Simulation summary

Q: What does vdW-DF2 give for N₂H₄ on clean CoSi₂(111) with a Si-Co-Si trilayer termination (non-dissociative adsorption, θ = 0.91 nm⁻²)?
A: The shortest bond from adsorbate N to surface Si is 2.04 Å.

Q: What does rev-vdW-DF2 give for NH adsorbed on Si-terminated IrSi(011) (axes b < a < c)?
A: The shortest bond from adsorbate N to surface Si is 1.73 Å, the shortest bond from adsorbate N to surface Ir is 2.12 Å and the N-H bond length within the adsorbate is 1.03 Å.

Q: What does rev-vdW-DF2 give for CH3NH2 adsorbed on Si-terminated NiSi2(111)?
A: The shortest bond from adsorbate N to surface Si is 1.98 Å, the C-H bond length within the adsorbate is 1.10 Å, the C-N bond length within the adsorbate is 1.49 Å and the N-H bond length within the adsorbate is 1.03 Å.

Task: estimate the r2SCAN+rVV10 result for SiMe3(NHSiMe3) adsorbed on bare Si(100), with buckled dimers (p(2×2)) (non-dissociative adsorption, θ = 0.85 nm⁻²) (remark: at best metastable, as a reacted form is lower in r2SCAN+rVV10).
Answer: shortest bond from adsorbate N to surface Si 1.99 Å, largest change in Si-N bond length on adsorption 0.131 Å, largest change in Si-C bond length on adsorption -0.026 Å and largest change in N-H bond length on adsorption 0.026 Å

Task: estimate the r2SCAN+rVV10 result for aniline adsorbed on bare Si0.5Ge0.5(100), with buckled dimers (p(2×2)) (coverage 0.82 per nm², intact) (remark: one random arrangement of the alloy).
Answer: shortest bond from adsorbate N to surface Si 1.98 Å, largest change in C-N bond length on adsorption 0.065 Å, largest change in N-H bond length on adsorption 0.017 Å and largest change in C-C bond length on adsorption -0.013 Å

Task: estimate the vdW-DF2 result for HNEtMe adsorbed on bare NiSi(010), in the setting Pnma, whose b is the shortest axis (non-dissociative adsorption, θ = 0.89 nm⁻²) (remark: the thin slab distorts; the surface is metastable, as it has a lower form).
Answer: shortest bond from adsorbate N to surface Si 2.07 Å

Q: What does rev-vdW-DF2 give for SiH₂N(CH₃)₂/C49-TiSi₂(021) (Si-terminated, a < c < b)?
A: The shortest bond from adsorbate N to surface Si is 1.92 Å, the shortest bond from adsorbate Si to surface Ti is 2.63 Å, the shortest bond from adsorbate Si to surface Si is 2.77 Å, the shortest bond from adsorbate H to surface Ti is 1.85 Å, the longest C-N bond length within the adsorbate is 1.50 Å and the N-Si bond length within the adsorbate is 1.99 Å.

Task: estimate the rev-vdW-DF2 result for SiI₂N(CH₃)₂ on Si-terminated tetragonal MoSi₂(112).
Answer: shortest bond from adsorbate N to surface Si 1.96 Å, shortest bond from adsorbate Si to surface Mo 2.48 Å, shortest bond from adsorbate Si to surface Si 2.63 Å, shortest bond from adsorbate I to surface Si 3.00 Å, longest C-N bond length within the adsorbate 1.49 Å and N-Si bond length within the adsorbate 1.94 Å

Q: What does rev-vdW-DF2 give for SiIN(C(CH3)(NCH3))(CH3) adsorbed on Si-terminated MnP-type RhSi(011) (axes b < a < c)?
A: The shortest bond from adsorbate N to surface Si is 1.87 Å, the shortest bond from adsorbate Si to surface Rh is 2.29 Å, the longest C-N bond length within the adsorbate is 1.47 Å, the C-C bond length within the adsorbate is 1.50 Å, the N-Si bond length within the adsorbate is 1.83 Å and the Si-I bond length within the adsorbate is 2.59 Å.

Q: What does r2SCAN+rVV10 give for adsorption structure of NH₂ on bare, non-hydroxylated β-Si₃N₄(0001) (non-dissociative adsorption, θ = 0.67 nm⁻²) (remark: the surface is metastable, as it has a lower form)?
A: The shortest bond from adsorbate N to surface Si is 1.69 Å, the shortest hydrogen bond (N-H···N, from the adsorbate's H to the acceptor) is 2.31 Å and the largest change in N-H bond length on adsorption is -0.014 Å.

Q: What does rev-vdW-DF2 give for SiBrN(CH3)2 adsorbed on Si-terminated TaSi2(10-12)?
A: The shortest bond from adsorbate N to surface Si is 1.94 Å, the shortest bond from adsorbate Si to surface Si is 2.49 Å, the shortest bond from adsorbate Si to surface Ta is 2.61 Å, the longest C-N bond length within the adsorbate is 1.49 Å, the N-Si bond length within the adsorbate is 1.92 Å and the Si-Br bond length within the adsorbate is 2.31 Å.

Q: What does r2SCAN+rVV10 give for N2H4 adsorbed on bare α-quartz SiO2(0001), closed by siloxane bridges (coverage 0.70 per nm², intact)?
A: The shortest bond from adsorbate N to surface Si is 2.09 Å, the largest change in N-N bond length on adsorption is 0.023 Å and the largest change in N-H bond length on adsorption is 0.008 Å.

Q: What does rev-vdW-DF2 give for adsorbed NH on the silicon-terminated (210) surface of TiSi (indexed with b < c < a)?
A: The shortest bond from adsorbate N to surface Si is 1.78 Å, the shortest bond from adsorbate N to surface Ti is 2.04 Å and the N-H bond length within the adsorbate is 1.02 Å.

Task: estimate the rev-vdW-DF2 result for SiFN(CH3)2 adsorbed on Si-terminated NbSi2(10-12).
Answer: shortest bond from adsorbate N to surface Si 1.95 Å, shortest bond from adsorbate Si to surface Si 2.50 Å, shortest bond from adsorbate Si to surface Nb 2.61 Å, longest C-N bond length within the adsorbate 1.49 Å, N-Si bond length within the adsorbate 1.92 Å and Si-F bond length within the adsorbate 1.64 Å

Task: estimate the rev-vdW-DF2 result for SiClN(CH₃)₂ on the Ru/Si-terminated CsCl-type RuSi(110) surface.
Answer: shortest bond from adsorbate N to surface Si 2.03 Å, shortest bond from adsorbate Si to surface Ru 2.38 Å, shortest bond from adsorbate Si to surface Si 2.59 Å, C-N bond length within the adsorbate 1.48 Å, N-Si bond length within the adsorbate 1.86 Å and Si-Cl bond length within the adsorbate 2.09 Å

Q: What does rev-vdW-DF2 give for (CH₃)₃CNH on Si-terminated tetragonal WSi₂(112)?
A: The shortest bond from adsorbate N to surface Si is 1.73 Å, the longest C-C bond length within the adsorbate is 1.54 Å and the C-N bond length within the adsorbate is 1.48 Å.

Q: What does rev-vdW-DF2 give for CH₃N adsorbed on the Co/Si-terminated CoSi(100) surface?
A: The shortest bond from adsorbate N to surface Si is 1.80 Å, the shortest bond from adsorbate N to surface Co is 1.96 Å, the C-H bond length within the adsorbate is 1.10 Å and the C-N bond length within the adsorbate is 1.46 Å.